DFT results

the study of a defect in DD-RSH-CAM (on r²SCAN's structures) gives the N vacancy (VN) in hexagonal beryllium nitride a DD-RSH-CAM donor ionisation energy E_CBM − ED of the anion vacancy of 0.74 eV, a defect acceptor level above the VBM (DD-RSH-CAM) of 4.74 eV and a DD-RSH-CAM energy separation between the deepest defect level and the nearer of the VBM and CBM of 1.80 eV. the study of a defect in DD-RSH-CAM (on r²SCAN's structures) gives the Br vacancy (VBr) in SrK₂Br₄ (I4̄2d, tetragonal) a DD-RSH-CAM donor ionisation energy E_CBM − ED of the anion vacancy of 1.22 eV, a defect acceptor level above the VBM (DD-RSH-CAM) of 6.59 eV and a DD-RSH-CAM energy separation between the deepest defect level and the nearer of the VBM and CBM of 1.22 eV. the study of a defect in DD-RSH-CAM (on r²SCAN's structures) predicts that the Cl vacancy (VCl) in SrRb₂Cl₄ (C2, monoclinic) has a DD-RSH-CAM donor ionisation energy E_CBM − ED of the anion vacancy of 1.70 eV, a defect acceptor level above the VBM (DD-RSH-CAM) of 7.56 eV and a DD-RSH-CAM energy separation between the deepest defect level and the nearer of the VBM and CBM of 1.70 eV.